formula & system & theory & result \\
\hline
rutile (titania) & Mn(Ti), charge -2, spin 5/2, about D2h symmetry, nucleus: Mn with 6 O at 2.07 to 2.11 Å, part of the defect and with the most spin & HSE06 hybrid DFT & spin density integrated over the atom's Voronoi cell 4.510 electrons; net s-electron spin within the atom's projector augmented-wave sphere 0.019 electrons; p-orbital spin population in the atom's PAW sphere 0.022 electrons; integrated d spin density inside the atomic PAW sphere 4.433 electrons \\
beta-silicon carbide & Al(Si)-Al(Si) pair, 3C polytype, charge -1, spin 1/2, about C2v symmetry, nucleus: Si with 4 C at 1.87 to 1.90 Å, 4.78 Å from the atom with the most spin, mean of 2 alike & HSE06 hybrid DFT & spin density integrated over the atom's Voronoi cell 0.008 electrons; p-orbital spin population in the atom's PAW sphere 0.004 electrons; integrated d spin density inside the atomic PAW sphere 0.004 electrons \\